First-principles data

r2SCAN+D3(BJ) gives nitrogen (N) in C2/c, no. 15 (-2% axial strain in the [001] direction) an average volume per atom of 20 Å3/atom.
HSE predicts that Li2Ga2SeSTe2 in P1 has a mean S–neighbor distance (4 nearest neighbors) of 2.377 Å.
r²SCAN gives pyrochlore V$_2$Lu$_2$O$_7$ in Fd$\bar{3}$m, no. 227 (at 9 GPa) a net magnetization of 0.2 μB per atom. Measurements on V2Lu2O7 (pyrochlore, Fd-3m) at ambient pressure find a saturation moment per atom of 0.169 μB (4.2 K).
optB88-vdW gives Zn$_4$MgSSe$_4$ in I$\bar{4}$m2, no. 119 (+1% axial strain in the [001] direction) a computed minimum vertical band gap of 1.426 eV.